{"formula": "monoclinic HfO2", "sg": "P21/c", "case": "S on O's site next to Ti on Hf's site, charge -2, spin 1, on the O site with 3 Hf at a mean 2.08 Å, about C1 symmetry, nucleus: Hf with 6 O at 2.05 to 2.32 Å and 1 S at 2.36 Å, 4.42 Å from the atom with the most spin", "xc": "HSE06", "remark": "hardly checked against measurements for such a metal; the isotropic part lacks core polarization", "A_iso(¹⁷⁷Hf) [MHz]": 5.91, "dipolar ¹⁷⁷Hf hyperfine coupling constant T (A∥ = a_iso + 2T) [MHz]": 0.27}